First-principles data

formula; space group; case; theory; remark; result
second intermediate in the aqueous cleavage of the Si-N bond of Si(NHSiH3)(NH2)2-NHSiH3 (a cluster model of silicon nitride) by HF with H3PO4; -; "3 further explicit waters, etchant at 1 mol/L, its parts already together, associative path; at this point: adduct"; ωB97M-V/SMD//B3LYP-D4; -; "Si-N Wiberg bond order (bond to the leaving group) 0.64; intrinsic atomic orbital charge on the central Si 1.75 e; intrinsic atomic orbital charge on the leaving N -1.16 e"
the reaction Ir(EtCp)(chd)* → Ir(cyclo[CH2CHCHCHCHCH])(EtCp)* + H* on Ir(211) precovered with 7.7 NH per nm²; -; 1.82 nm² cell, chd: 1,3-cyclohexadiene; harmonic transition-state theory on optB88-vdW//rev-vdW-DF2; "the same calculation in rev-vdW-DF2 missed its lab check on clean surfaces' barriers; may be too fast, as any rise to the separated fragments isn't counted"; log10 of the reaction probability per collision from the gas (300 °C, if the layer doesn't block it) 0.0
amorphous In-Ga-Zn oxide (In:Ga:Zn = 2:3:1); -; "O atom (bonded to 1 In, 1 Ga and 1 Zn; 3.34 Å from the defect) at an O vacancy holding one H (charge -1; as H on metal; the missing O was bonded to 1 In and 2 Ga; nearest metals Ga at 1.7 Å, In at 1.8 Å, Ga at 2.1 Å, Ga at 3.0 Å and Ga at 3.5 Å)"; HSE06 on r²SCAN geometries; "such values missed their lab check; a learned potential made the glass; the structure isn't a minimum in HSE06; metals trap two of the electrons, and in HSE06 such forms are almost never as stable as charge +1; includes a lasting rearrangement of the glass"; quadrupole coupling C_Q of ¹⁷O 4.90 MHz
clean (001)-oriented C54 TiSi2 surface; -; "Br atom (bonded to Ti of the surface; one of 2 alike) of reacted Br2 (split into 2 × Br (on Ti)), adsorbed at an areal density of 0.64/nm²"; RPBE ΔSCF on r²SCAN+rVV10 geometries; "not checked against measurements; the thin slab distorts; the surface is metastable, as it has a lower form; other products may be lower"; core-level Br 3d5/2 binding-energy shift (relative to Br bonded to Br in gaseous Br2, after adding the adsorbate-free surface's work function) -5.22 eV
pristine (0001) facet of hexagonal-phase La2O3; -; "C atom (in C2H5S; bonded to 3 H and C) of reacted EtSH (split into C2H5S (on La) and H (on O)), adsorbed at an areal density of 0.83/nm²"; r²SCAN on r²SCAN+rVV10 geometries; "other products may be lower; a little less sure, as it converged slowly"; "Bader charge of C (with the core hole, counting its charge) -1.10 e; adsorbate's gain of Bader electrons with the core hole (which overstates the charge transfer) 0.14"
reactant complex of the gas-phase ligand exchange Ti(N(CH3)2)2Cl2 + Al(CH3)3 → Ti(N(CH3)2)2(CH3)Cl + Al(CH3)2Cl; -; spin multiplicity 1; ωB97M-V//ωB97X-D3(BJ); not checked against measurements; enthalpy at 298 K relative to the separated reactants -71.2 kJ/mol
cubic Y2O3; Ia-3; F on O's site next to interstitial H, charge -1, spin 1/2, about C1 symmetry, nucleus: F with 4 Y at 2.35 to 2.46 Å and 1 H at 2.48 Å, part of the defect, 2.35 Å from the atom with the most spin; PBEsol on HSE06 geometries; -; net spin on the atom (in its Voronoi cell) 0.006 electrons
antiparallel bilayer of CdI2-type ZnBr2 on HfSe2 midway between AbC AcB and AbC BaC stacking; -; stacking sequence read from the bottom up, capital letters denote anions, lattice-matched by strain; optB86b-vdW; not checked against measurements; electrostatic potential step (vacuum above minus below) 91.7 mV
amorphous Ta2O5 surface with OH at an areal density of 4.7 nm⁻²; -; "C atom (in C4H10AlO; bonded to 3 H and C; one of 2 alike) of the adsorbed product of the step O-H* + AlMe2(OiPr) → O-AlMe(OiPr)* + CH4, adsorbed at an areal density of 0.79/nm²"; r²SCAN on r²SCAN+rVV10 geometries; "one small patch, and a learned potential made the glass; the surface is metastable, as it has a lower form; the product may have lower forms"; "Bader charge of C (ground state) 0.04 e; Bader charge of C (with the core hole, counting its charge) -1.08 e; adsorbate's gain of Bader electrons with the core hole (which overstates the charge transfer) 0.06"
intermediate of the gas-phase ligand exchange Sc(N(CH3)2)3 + BH3 → ScH(N(CH3)2)2 + BH2N(CH3)2; -; 2S+1 = 1, both reactant-side and product-side bonds present; PW6B95-D3(BJ)//ωB97X-D3(BJ); not checked against measurements; enthalpy at 298 K relative to the separated reactants -247.9 kJ/mol
Al; Fm-3m; Ru-Ru pair (Ru on Al's site), supercell size: 108 sites; PBEsol on rescaled r²SCAN geometries; "the same calculation in r2SCAN missed its lab check on indium's pairs in Cu and Ag; the interaction reaches far, so further shells and periodic images may matter; may not be converged with the k-mesh"; binding energy (of the most stable configuration found, positive if they attract) 0.084 eV
amorphous In-Zn oxide (In:Zn = 2:1); -; O atom (neighbours Zn at 1.94 Å (which has 4 O), In at 2.17 Å (5 O), In at 2.28 Å (5 O), In at 2.33 Å (5 O)), defect-free, quenched sample 3, 1 eV broadening, energy scale calibrated to ZnO's measured peak; LAK with a full core hole on r²SCAN geometries; "not checked against measurements; a learned potential made the glass"; "peak cross-section of the O K-edge absorption (1st of 4 peaks) 0.90 Mb; peak cross-section of the O K-edge absorption (2nd of 4 peaks) 0.79 Mb; peak cross-section of the O K-edge absorption (3rd of 4 peaks) 0.55 Mb; peak cross-section of the O K-edge absorption (4th of 4 peaks) 0.54 Mb"
SiO2(101) (α-cristobalite, 4.9 single silanols/nm²); -; band of the bend of OH bonded to Si (one mode per cell) at the reacting site after the step O-SiMe3* + InMe3 → O-InMe2* + SiMe4 (earlier: SiMe3(NMe2) binds at O-H and loses NMe2 as HNMe2), A_cell = 1.6 nm²; r²SCAN+rVV10; "not checked against measurements; the product may have lower forms"; infrared intensity (per cell, field normal to the surface) 36 km/mol
Si–F bond cleavage in Si(OH)3-F by OH⁻ in aqueous solution; -; extra explicit waters: 4, etchant: 1 M, mechanism: associative; PBE0-D3(BJ)/SMD//B3LYP-D4; this method missed its lab check; "Gibbs energy barrier at 25 °C (largest rise from the reactants or any minimum reached first) 47.2 kJ/mol; log10 of the Eyring rate per bond in s⁻¹ (25 °C, 1 mol/L of etchant) 4.5"
Mo(110), with half a layer of O in threefold hollows (2×1); -; "C atom (in C6H14N; bonded to 3 H and C; one of 4 alike) of the adsorbed product of the step SiH3(NiPr2) → SiH3* + NiPr2*, coverage 0.89 per nm²"; RPBE ΔSCF on r²SCAN+rVV10 geometries; "its lab check passed, but had no case like this; the product may have lower forms"; core-level C 1s binding energy (from the Fermi level, calibrated to one measured line) 284.33 eV
zinc-blende GaP; -; P antisite on the Ga site, net magnetization 1 μB (q = +1), 0 μB (q = 0); DD-r²SCAN; -; "transition level above valence band (+1/0) 1.29 eV; transition level below conduction band (+1/0) 1.06 eV"